Simulation summary

We ran DFT-PBE on a 2D form of Mo$_{3}$Nb$_{2}$VS$_{12}$ and found that its electron work function is 6.01 eV.
When the IrGe (010) surface (Pnma, No. 62) (3.6 Å thick film) is calculated with WC, the electronic DOS in a window of about ±0.2 eV centered on the Fermi energy is 0.654 states/eV per atom.
When the Te$_{8}$Se (100) surface (C2, No. 5) (7.4 Å thick film) is calculated with DFT-PBE, the ionisation energy is 4.81 eV.
When Ga3Al5Sb7As (P1) is calculated with PET-OMat-S+D3(BJ) (machine-learned potential), the formation enthalpy is -0.09 eV per atom.
We ran DFT (LDA) on InBGaAl$_{2}$P$_{5}$ (R3m, No. 160) (remark: doubtful: it includes the strain energy of another functional's geometry) and found that its In$_{2}$GaAl$_{2}$P$_{5}$–B$_{2}$GaAl$_{2}$P$_{5}$ mixing energy (R3m endmembers as reference) is 62.88 meV atom⁻¹.
Experimentally, InGaP2 (phase not stated) has a band gap of 1.83 eV (p-type layer in tandem cell). When the (100) surface of InGaP2 (Pmn21) (8.0 Å film) is calculated with PBE+D3(BJ), the calculated band gap E$_{g}$ is 1.36 eV.
When Ge$_{3}$Sn$_{2}$SiN$_{8}$ (Pm, No. 6) is calculated with DFT-PBEsol, the average volume per atom is 13.3 Å^3/atom.
We ran DFT-PBEsol on a neutral Ba vacancy (site 1 of 2) in Ba2Sr2MoRuO8 (Amm2) (28-atom cell) and found that its total spin moment m$_{s}$ of the cell is 2 μB and its maximum site-projected spin moment is 0.819 μB.
We ran DFT-PBEsol on Zn substituting for Be (13-fold site) in CdBe4Au3 (R3) (25% Zn) and found that its electronic DOS in a window of about ±0.4 eV centered on the Fermi energy is 0.203 states/eV per atom.
We ran SevenNet-0 (machine-learned potential) on the Fe$_{4}$Ni (010) surface (Fmmm, No. 69) (4.0 Å thick film) and found that its surface formation energy is 1.50 J m-2.
When the Ga$_{2}$PSb (11$\bar{2}$0) surface (R3m, No. 160) (4.1 Å thick film) is calculated with SevenNet-0 (machine-learned potential), the surface formation energy is 0.33 J m-2.
When a sheet of BiSbTe2Se (R3m) (3 layers) is calculated with r2SCAN+D3(BJ) (remark: doubtful), the CBM depth below vacuum is 5.40 eV.
We ran DFT (LDA) on neutral $\mathrm{v_{Pb}}$ in PbCdSe$_{2}$ (R$\bar{3}$m, No. 166) (28-atom supercell, elemental reference states) (remark: doubtful: it includes the strain energy of another functional's geometry) and found that its defect formation enthalpy ΔH$_{f}$ is 2.12 eV.
We ran DFT (LDA) on the In (001) surface (I4/mmm, No. 139) (9.0 Å thick film) and found that its electronic DOS in a window of about ±0.2 eV centered on the Fermi energy is 0.496 states/eV per atom.
We ran DFT-PBEsol on Hf2SnGeO8 (Pm) and found that its average volume per atom is 11.2 Å^3/atom.
When PdPt$_{3}$ (Pm$\bar{3}$m, No. 221) is calculated with DFT-PBEsol (remark: doubtful), the electronic DOS in a window of about ±0.4 eV centered on the Fermi energy is 1.490 states/eV per atom.
When neutral $\mathrm{N_{i}}$ in Li$_{2}$Sb$_{2}$Se$_{3}$S (P1, No. 1) (32 atoms per supercell) is calculated with DFT-PBEsol, the largest displacement magnitude among host-lattice atoms is 0.708 angstrom.
We ran PET-OMat-S (machine-learned potential) on the ScIn$_{2}$N$_{3}$ (100) surface (Cmc2$_{1}$, No. 36) (5.3 Å thick film) and found that its surface formation energy is 1.36 J m-2.
When the YFe$_{2}$B$_{2}$ (100) surface (I4/mmm, No. 139) (7.2 Å thick film) is calculated with DFT-PBE, the calculated band gap E$_{g}$ is 0.00 eV.
When P2TaNbO8 (Immm) is calculated with DFT-PBEsol, the formation enthalpy is -2.09 eV per atom.
We ran DFT-PBE on neutral $\mathrm{Al_{As}}$ (site 4 of 4) in Ga$_{3}$AlAs$_{4}$ (P3m1, No. 156) (32-atom supercell, elemental reference states) (remark: doubtful) and found that its defect formation enthalpy ΔH$_{f}$ is 2.07 eV.
When Sn$_{2}$SSe (Pmn2$_{1}$, No. 31) is calculated with DFT-PBE, the average volume per atom is 26.9 Å^3/atom.
We ran SevenNet-0 (machine-learned potential) on SnSi$_{4}$C$_{3}$Ge$_{2}$ (R3m, No. 160) (remark: without LO-TO splitting) and found that its ω$_{max}$(Γ) is 796 cm⁻¹.
When neutral $\mathrm{Va_{V}}$ in TiVSi$_{4}$ (P2/c, No. 13) (24 atoms per supercell) is calculated with DFT (LDA), the electronic DOS in a window of about ±0.4 eV centered on the Fermi energy is 0.387 states/eV per atom.
We ran MACE-MPA-0 (machine-learned potential) on Fe$_{3}$Pt$_{4}$Ni$_{5}$ (Pmmm, No. 47) and found that its incompressibility is 212 GPa.
When $\mathrm{Mn_{Ru}}$ (next to 3 Ge, 6 Ru and 4 Si) in Ru$_{2}$GeSi (P2$_{1}$, No. 4) (1 of 16 replaced) is calculated with DFT-PBE (remark: doubtful: the moment doesn't fit the electron count, so bands are partly filled on this k-mesh), the calculated highest occupied to lowest unoccupied eigenvalue gap is 0.000 eV.
We ran DFT (LDA) on the (11-20) surface of GaAl4P5 (R3m) (7.7 Å film) and found that its CBM depth below vacuum is 4.62 eV.
We ran MACE-MPA-0 (machine-learned potential) on MgZnSn$_{2}$O$_{6}$ (R3, No. 146) and found that its average volume per atom is 11.8 Å^3/atom.
We ran WC on the InGa$_{3}$As$_{3}$Sb (010) surface (Cm, No. 8) (6.3 Å thick film) and found that its calculated band gap E$_{g}$ is 0.17 eV.
We ran PBEsol+D3(BJ) on AlInGaAs3 (P1) and found that its effective mass of electrons is 0.05 m0.
We ran DFT (LDA) on the (010) surface of VWSi4 (Cmmm) (11.7 Å film) and found that its electronic DOS in a window of about ±0.2 eV centered on the Fermi energy is 0.589 states/eV per atom.
When the Fe$_{2}$CoNiB$_{2}$ (110) surface (Fmm2, No. 42) (7.2 Å thick film) is calculated with DFT-PBEsol, the net spin moment is 0.94 μB/atom.